According to r2SCAN, an In atom (with a share of the trapped electrons; neighbours O at 2.21, 2.25, 2.31, 2.35 and 2.40 Å; nearest metal In at 2.84 Å; 5.91 Å from the defect) at interstitial H (charge -1; as a hydroxyl; nearest metals In at 2.5 Å, In at 2.6 Å, In at 2.7 Å, Ga at 2.8 Å and Ga at 3.1 Å) in amorphous InGaO_x (In/Ga = 2/1) (remark: not checked against measurements; a learned potential made the glass; metals trap two of the electrons, and in HSE06 such forms are almost never as stable as charge +1; includes a lasting rearrangement of the glass; without the cell's charged background, about 0.2 eV higher per unit of positive charge; with the core hole its sign may differ) has an initial-state In 1s core-level shift (CLS) from the mean In binding energy in the defect-free film of 0.35 eV and an initial-state In 1s core-level binding energy shift relative to the same atom in the defect-free structure of 0.12 eV.